Calculated properties

| Formula | Space group | Functional | Result |
|---|---|---|---|
| MnKSb | P4/nmm | HSE06 | computed band gap Eg 1.76 eV |
| Ba2MgTeO6 | Fm-3m | r2SCAN+rVV10 | calculated density 6.52 g/cm^3; energy relative to competing phases -91 meV per atom; cohesive energy Ec 5.19 eV atom⁻¹ |